Relaxed structures from a DFT study of the reaction SiHCl3* → SiHCl2* + Cl* on Si-terminated NbSi2(10-12) precovered with 7.8 CH3 per nm²

They can include metastable forms and reference structures, such as a clean host or a free molecule. Learned potentials proposed many of the starting structures, and made any amorphous part.

A slab (C12H36Nb27Si60), relaxed in rev-vdW-DF2 with the first 45 atoms held:
135
Lattice="14.3393 0 0 -4.658 10.7008 0 0 0 27.5" pbc="T T F"
Si 10.837 1.617 6
Si 6.56 2.243 6.037
Si -0.275 5.184 6
Si 9.787 5.81 6.037
Si 2.952 8.751 6
Si -1.325 9.377 6.037
Si 13.782 0.504 6.487
Si 2.67 4.071 6.487
Si 5.897 7.638 6.487
Nb 8.364 0.541 6.881
Si 4.105 1.081 6.863
Nb 11.592 4.108 6.881
Si 7.332 4.648 6.863
Nb 0.479 7.674 6.881
Si 10.559 8.215 6.863
Nb 0.284 2.986 7.313
Nb 3.511 6.553 7.313
Nb 6.738 10.12 7.313
Nb 1.702 0.082 7.744
Nb 4.929 3.648 7.744
Nb 8.156 7.215 7.744
Si 9.119 3.031 7.763
Si -1.993 6.598 7.763
Si 1.234 10.165 7.763
Si 12.238 1.901 8.138
Si 1.126 5.468 8.138
Si 4.353 9.035 8.138
Si 6.803 2.023 8.588
Si 2.526 2.649 8.626
Si 10.03 5.59 8.588
Si 5.753 6.216 8.626
Si -1.082 9.157 8.588
Si 8.981 9.783 8.626
Si 9.748 0.911 9.076
Si -1.364 4.478 9.076
Si 1.863 8.045 9.076
Nb 4.331 0.947 9.47
Si 0.071 1.487 9.451
Nb 7.558 4.514 9.47
Si 3.298 5.054 9.451
Nb 10.785 8.081 9.47
Si 6.525 8.621 9.451
Nb 10.589 3.393 9.901
Nb -0.523 6.96 9.901
Nb 2.704 10.526 9.901
Nb 12.005 0.48 10.285
Si 5.074 3.433 10.287
Si 8.32 7.012 10.325
Nb 4.136 7.63 10.302
Si -2.806 10.575 10.338
Nb 0.895 4.08 10.393
Si 8.22 2.295 10.683
Si 11.416 5.863 10.667
Si 0.318 9.4 10.72
Si 1.76 6.646 11.084
Si 4.949 10.21 11.136
Si 2.615 2.426 11.263
Si 12.838 3.038 11.291
Si 5.989 6.034 11.286
Si 9.193 9.557 11.276
Si 5.74 1.278 11.671
Si 8.893 4.898 11.8
Si -2.195 8.496 11.802
Nb 0.241 1.268 12.009
Si -0.786 5.44 12.037
Nb 6.75 8.549 11.961
Nb 3.611 5.01 12.062
Si 2.54 9.001 12.117
Si 10.369 1.915 12.162
Nb 6.541 3.737 12.334
Nb 3.36 0.186 12.436
Nb 9.819 7.309 12.417
Nb 7.957 0.804 12.779
Nb 11.155 4.443 12.795
Nb 0.18 7.869 12.845
Si 12.04 0.336 12.916
Si 4.455 7.628 12.876
Si 4.21 2.613 13.034
Si 1.276 5.005 13.212
Si 7.445 6.356 13.287
Si -2.202 6.699 13.533
Si -3.605 9.947 13.462
Si 1.023 10.28 13.545
Si 8.805 3.121 13.616
Si 5.256 10.003 13.774
Si 2.428 7.062 13.969
H 4.342 5.057 14.116
C 4.774 4.01 14.237
H -1.474 4.06 14.197
Si 13.522 1.637 14.344
H 5.9 4.189 14.328
H 9.449 7.701 14.425
H 11.415 2.931 14.482
H 3.243 0.482 14.65
C 9.696 8.795 14.633
H 1.218 3.08 14.784
C 12.457 3.192 14.762
H 8.704 9.239 14.798
C -2.274 10.493 14.843
H 7.613 0.871 14.89
C 1.174 4.171 14.946
C 6.591 0.377 15.041
H -0.281 7.915 14.969
C -1.186 7.227 15.074
C 7.041 6.322 15.171
H 4.481 3.721 15.26
H 5.956 6.431 15.322
H -1.876 9.672 15.447
H 1.724 0.421 15.458
H 5.969 1.166 15.491
C 9.154 3.526 15.471
H 0.283 4.407 15.542
H 2.062 4.466 15.522
H -0.807 6.324 15.572
H 10.235 8.712 15.59
H 9.621 4.508 15.652
H 7.381 5.412 15.681
H 7.525 7.185 15.653
C 5.542 9.769 15.659
H 12.443 3.492 15.822
H -1.83 7.773 15.778
H 2.143 10.304 15.794
H 9.808 2.747 15.89
C 2.747 6.998 15.856
H 6.414 9.139 15.886
H 8.201 3.491 16.023
H 10.364 0.065 16.103
C 13.621 0.961 16.14
H 3.599 6.358 16.136
H 4.659 9.328 16.145
H 2.979 8.02 16.194
H 9.443 10.69 16.289
H 1.854 6.657 16.4
H 12.608 0.911 16.571
H -0.156 1.709 16.726
